Computed values

isolated neutral O–Tc atom pair, lowest electronic state located, positive if the negative end points away from Tc by scalar-relativistic r2SCAN => dipole at 0.15 Å internuclear separation 0.78 D, dipole at 0.2 Å internuclear separation -1.78 D, dipole at 0.25 Å internuclear separation -1.68 D, dipole at 0.3 Å internuclear separation -1.62 D, dipole at 0.35 Å internuclear separation -1.60 D, dipole at 0.4 Å internuclear separation -1.65 D
OH-covered a-InGaZnO₄ with 6.9 OH nm⁻², reaction O-H* + AlMe3 → O-AlMe2* + CH4 (first ligand exchange), in-plane supercell area 1.16 nm² by r2SCAN+rVV10 (remark: this method missed its lab check on barriers; one patch of a glass that a learned potential made) => E_a from the adsorbed state 0.47 eV, transition state energy with respect to the isolated reactants -1.39 eV, E_a,rev (from adsorbed products) 1.94 eV
aqueous cleavage of the Si-C bond of Si(OH)3-CH2OH (a cluster model of a low-k film, as made or after a plasma) by acid hydrolysis with H3O⁺, dissociative mechanism, 3 additional explicit waters, etchant concentration 1 mol/L by r2SCAN-D4/SMD//B3LYP-D4 (remark: this method missed its lab check; the change with temperature is unreliable; probably too high, as the hydronium must stay beside the bond) => log10 of the reaction rate per bond in 1/s from the Eyring equation at 80 °C with 1 M etchant -13.5, log10 of the reaction rate per bond in 1/s from the Eyring equation at 160 °C with 1 M etchant -10.5
Ti-site-substituted SrTiO₃ in the perovskite structure (1 Zr per 4 f.u.), fully strained (001) film on LaNiO₃, space group P4, axes a_pc ≤ b_pc, single domain, T = 0 K, fixed strain by LDA (remark: the same calculation in r2SCAN+rVV10 missed its lab check; for one orientation of the dopants; the cell is polar, so this may be a frozen ferroelectric's response; omits the quantum motion that keeps real SrTiO3 non-polar) => average static dielectric constant 46.4, static out-of-plane permittivity 41.2, static k-value in the a direction 49.0, static permittivity ε_b 49.0, c-axis static κ 41.2
the gas-phase reaction Si(NiPr2)(OMe)3 → SiH(OMe)3 + iPrN=CMe2 by PBE0-D3(BJ) (remark: not checked against measurements) => enthalpy change of the reaction at 298 K 144.0 kJ mol⁻¹, entropy of reaction, ΔS_rxn (T = 298 K, P = 1 bar) 211 J/(mol K)
TeCl⁺ + NH₂⁻ channel in the electron-impact ion-pair dissociation of gas-phase TeCl(NH₂) by r2SCAN-D4//ωB97X-D3(BJ) (remark: not checked against measurements) => thermodynamic threshold energy at 0 K 10.48 eV
Rh(111)/Pca2_1-HfO₂(111)/Rh(111) junction in short circuit, t_FE = 6 cation layers, Rh (fcc) strained to the FE, abrupt interfaces, single domain, P referenced to Fm-3m fluorite by r2SCAN+rVV10 (remark: the same calculation in HSE06 missed its lab check) => electron Schottky barrier height with polarization pointing away from the interface 2.34 eV, E_C − E_F at the interface that the polarisation points towards 2.44 eV, Φ_p (P pointing away from the interface) 2.60 eV, Φ_p (P pointing toward the interface) 2.50 eV
atomic N adsorbed on amorphous SiO2 with 4.1 Si-CH3 per nm², coverage 0.69 per nm², reacted: CH3N (with CH3 from the surface, on Si) by ωB97M-V//r2SCAN+rVV10 (remark: not checked against measurements; one small patch, and a learned potential made the glass; other products may be lower) => adsorption energy of the reacted state relative to the gas-phase molecule (negative if exothermic) -3.57 eV
(101)-oriented VAl₃ surface in #139, outer planes as cut: Al/Al/Al/V at depths of 0.0/0.9/1.7/2.6 Å, axes: 3.8 × 3.8 × 8.3 Å by r2SCAN+rVV10//rev-vdW-DF2 (remark: not checked against measurements) => vacuum work function 4.70 eV
dissociation of gaseous SbF₂Cl⁺ into SbFCl and F⁺ by ωB97M-V//ωB97X-D3(BJ) (remark: not checked against measurements) => energy of dissociation at 0 K 10.92 eV
LiMg₂Tl in #225, relaxed using the r2SCAN functional by HSE06 + Boltzmann transport with a constant mean free path (remark: not checked against measurements; the lattice has imaginary phonons at 295 K in one or more functionals) => three-axis average of the transverse orbital MR at a field-mean free path product of 100 T nm 2.8 %, three-axis average of the transverse orbital MR at a field-mean free path product of 1000 T nm 87 %, orbital Δρ/ρ (B ∥ I, three-axis average, Bℓ = 100 T nm) 1.7 %, orbital Δρ/ρ (B ∥ I, three-axis average, Bℓ = 1000 T nm) 34 %
K₂SrIn₇ in #63, crystal structure from r²SCAN, cell edges a, b, c in order of increasing length by PBEsol + Boltzmann transport with a constant mean free path (remark: not checked against measurements) => three-axis average of the transverse orbital MR at a field-mean free path product of 100 T nm 3.9 %, three-axis average of the transverse orbital MR at a field-mean free path product of 1000 T nm 63 %, orbital Δρ/ρ (B ∥ I, three-axis average, Bℓ = 100 T nm) 1.6 %, orbital Δρ/ρ (B ∥ I, three-axis average, Bℓ = 1000 T nm) 16 %
gaseous IrI2, name: iridium diiodide by ωB97M-V//ωB97X-D3(BJ) (remark: a ground state's spin is unsure) => cation energy change on optimisation from the neutral molecule's geometry -0.19 eV
CH₃CH₂CH₂CH₂ on Si-terminated C54-TiSi₂(111) by rev-vdW-DF2 => net QTAIM charge on the adsorbate -0.65 e, adsorption-induced work function shift Δφ for a surface area of 1.36 nm² per adsorbate -0.33 eV, highest-frequency harmonic mode of the adsorbate 3010 cm^-1
gas-phase dissociative ionization e⁻ + ZnEt(OH) → ZnEt⁺ + OH + 2 e⁻ by r2SCAN-D4//ωB97X-D3(BJ) (remark: not checked against measurements) => thermodynamic threshold energy at 0 K 11.30 eV
aqueous [Ni(H2PO2)(H2O)5]⁺, octahedral, triplet, ligand bound by 1 O; ligand, in any protonation state: hypophosphite by ωB97M-V/SMD//B3LYP-D4 with no outer waters => orbital energy of the HOMO -10.324 eV, lowest virtual orbital energy ε_L (possibly a diffuse state) 0.505 eV, implicit solvation energy -357.5 kJ mol⁻¹, total dipole moment (COM origin) 14.49 D
zinc and zirconium co-doped GaN, hexagonal BN-like polymorph with planarity enforced, 8.33% and 8.33% of cation sites respectively, fully relaxed, single Ga₄₀Zn₄Zr₄N₄₈ SQS by HSE06 on r2SCAN+rVV10 geometries (remark: not checked against measurements) => highest occupied level relative to that of the wurtzite phase, aligned at the anions 0.37 eV, LUMO level relative to the wurtzite phase's LUMO, aligned at the anions -0.04 eV
SiCl₄ + SiH₂Cl₂ → SiHCl₂SiCl₃ + HCl (silylation, gas phase) by CCSD(T)//ωB97X-D3(BJ) (remark: not checked against measurements) => enthalpy of the singlet transition state relative to the separated reactants at 298 K 290.9 kJ mol⁻¹
an adlayer of NH on Si-terminated NiSi2(111), 1.15 nm² cell by r2SCAN+rVV10//rev-vdW-DF2 (remark: not checked against measurements; the surface itself rearranges; at best metastable in rev-vdW-DF2) => mean energy of formation per adsorbate from NH₃(g) and H₂(g) at 9.5 per nm² 0.06 eV, mean energy of formation per adsorbate from NH₃(g) and H₂(g) at 13.0 per nm² 0.24 eV
gaseous SnH2I2, name: dihydridodiiodotin by PBE0-D3(BJ)//ωB97X-D3(BJ) (remark: not checked against measurements) => vertical ionisation energy (VIE) 9.22 eV, adiabatic IE 8.97 eV, adiabatic electron affinity E_ea 1.83 eV
Co substituting for Ru at the Σ3 (112)[1-10] symmetric tilt grain boundary in CsCl-type RuAl, boundary loaded with 4.59 solute atoms per nm² by LDA + Landauer transport (remark: the same calculation in r2SCAN missed its lab check on pure metals' clean boundaries; the solute changed the boundary's structure; what a magnetic solute adds depends strongly on the functional; may not be converged) => spin-up resistance-area product 2.49 fΩ m², spin-down RA product 1.73 fΩ m²
monoclinic (P21/c) Hf0.5Zr0.5O2 with Ce on 6.25% of the cation sites, clamped to the polar phase's (001) plane at +2% biaxial strain, in its own lowest orientation, one quasi-random Hf15Zr15Ce2O64 cell by r2SCAN+rVV10 (remark: not checked against measurements) => relative energy with respect to the ferroelectric Pca2_1 film -55.8 meV per formula unit
α-Al₂O₃, H interstitial complexed with Mg replacing Al, charge +2, spin 1, about C1 symmetry, nucleus: O with 3 Al at 1.88 to 2.00 Å, 2.72 Å from the atom with the most spin by HSE => ¹⁷O hyperfine coupling (A_xx + A_yy + A_zz)/3 -26.1 MHz, ¹⁷O axial hyperfine parameter b with A∥ = a + 2b -59.9 MHz, e²qQ/h for ¹⁷O -12.4 MHz, asymmetry parameter of the electric-field-gradient (EFG) tensor 0.19, local spin population from Voronoi analysis 0.771 electrons, integrated s spin density inside the atomic PAW sphere 0.012 electrons
gas-phase electron-impact dissociative ionization e + Ru(PF₃)₃ → Ru(PF₃)₂⁺ + PF₃ + 2e by ωB97M-V//ωB97X-D3(BJ) (remark: not checked against measurements; a ground state's spin is unsure) => thermodynamic threshold energy at 0 K 8.67 eV